Simulation summary

Within DFT (r2SCAN), perovskite sodium metaantimonate is found to have a magnetic moment per atom of 0.0 μB/atom.
tetragonal Mg1 N1 O1 Ti1 in #123 was studied in DFT (r2SCAN), where its magnetic moment per atom equals 0.0 μB/atom.
orthorhombic Ca1 In2 N4 Sn1 in #31 was studied in DFT (r2SCAN), where its magnetic moment per atom equals 0.0 μB/atom.
Within DFT-PBEsol, PrAu3In2 in P-3m1 (remark: 4f moments left out) is found to have a magnetic moment per atom of 0.0 μB/atom.
Within vdW-DF-cx, Ca6LaN2 in P-3m1 is found to have a magnetic moment per atom of 0.0 μB/atom.
CuHgTeBr in Pmma was studied in HSE06+D3, where its magnetic moment per atom equals 0.0 μB/atom.
orthorhombic Cs1 O2 Sc1 in #64 was studied in r²SCAN+rVV10, where its magnetic moment per atom equals 0.0 μB/atom.
monoclinic F2 O1 Sn2 in #12 was studied in HSEsol, where its magnetic moment per atom equals 0.0 μB/atom.
Bi2Te3-type In2Te3 in R-3m was studied in rev-vdW-DF2, where its magnetic moment per atom equals 0.0 μB/atom.
Within r²SCAN+D4, trigonal Al1 Ga1 Se2 Si2 in #164 is found to have a magnetic moment per atom of 0.0 μB/atom.
Within DFT (r2SCAN), tetragonal Ag1 Hg2 Pd5 in #123 is found to have a magnetic moment per atom of 0.0 μB/atom.
Within DFT (r2SCAN), orthorhombic Be3 Mg1 O4 in #31 is found to have a magnetic moment per atom of 0.0 μB/atom.
hexagonal Al1 B8 Hf1 Mg2 in #191 was studied in DFT (r2SCAN), where its magnetic moment per atom equals 0.0 μB/atom.
Within DFT (r2SCAN), orthorhombic calcium metaborate (CaB2O4) in #60 is found to have a magnetic moment per atom of 0.0 μB/atom.
tetragonal Ga1 Ge3 O4 Sc4 in #111 was studied in DFT (r2SCAN), where its magnetic moment per atom equals 0.0 μB/atom.
Ti4Nb2GaAlH2 in C2 was studied in DFT (r2SCAN), where its magnetic moment per atom equals 0.0 μB/atom.
rhombohedral Cd1 I2 Sb2 in #166 was studied in r²SCAN+D4, where its magnetic moment per atom equals 0.0 μB/atom.
cubic Bi2 O12 Pb1 Si3 Th1 in #198 was studied in DFT (r2SCAN), where its magnetic moment per atom equals 0.0 μB/atom.
orthorhombic Ba2 Pt1 Si1 in #63 was studied in DFT (r2SCAN), where its magnetic moment per atom equals 0.0 μB/atom.
tetragonal Ag3 Cd3 In1 in #107 was studied in DFT (r2SCAN), where its magnetic moment per atom equals 0.0 μB/atom.
NaHoSe2 in R-3m was studied in r²SCAN+rVV10 (remark: 4f moments left out), where its magnetic moment per atom equals 0.0 μB/atom.
triclinic Ca2 La1 O6 Ta1 in #2 was studied in DFT (r2SCAN), where its magnetic moment per atom equals 0.0 μB/atom.
tetragonal Cu5 Te4 in #99 was studied in DFT (r2SCAN), where its magnetic moment per atom equals 0.0 μB/atom.
Within DFT (r2SCAN), monoclinic B1 H4 Pd5 in #12 is found to have a magnetic moment per atom of 0.0 μB/atom.
Within hybrid DFT (HSE06), cubic F1 Li3 Po1 in #221 is found to have a magnetic moment per atom of 0.0 μB/atom.
trigonal Bi3 K1 Ni2 Zr2 in #164 was studied in DFT (r2SCAN), where its magnetic moment per atom equals 0.0 μB/atom.
Within hybrid DFT (HSE06), tetragonal Al1 Cu1 Hg2 Te4 in #121 is found to have a magnetic moment per atom of 0.0 μB/atom.
Within HSE06+D3, rhombohedral Be3 F8 Li1 N1 O1 in #146 is found to have a magnetic moment per atom of 0.0 μB/atom.
Within DFT (r2SCAN), orthorhombic Mg1 N3 Zr2 in #71 is found to have a magnetic moment per atom of 0.0 μB/atom.
Within DFT (r2SCAN), tetragonal Cd1 Cs2 O4 Ti1 in #82 is found to have a magnetic moment per atom of 0.0 μB/atom.
Li2Sr5Ca10Si4S18 in R-3m was studied in r²SCAN+rVV10, where its magnetic moment per atom equals 0.0 μB/atom.
orthorhombic As2 Ge1 S1 in #31 was studied in r²SCAN+rVV10, where its magnetic moment per atom equals 0.0 μB/atom.